{"compound": "rocksalt indium monoarsenide", "space_group": "Fm-3m", "method": "r²SCAN", "density of states within about 0.4 eV of the Fermi energy [states/eV per atom]": 0.529}
{"compound": "layered LiRhO2", "space_group": "R-3m", "method": "HSE", "theoretical direct band gap [eV]": 3.410}